* rhombohedral ordered CdSe$_{0.75}$Te$_{0.25}$ (11$\bar{2}$0) in R3m, #160, slab thickness = 4.4 Å: r²SCAN ionization potential 5.9 eV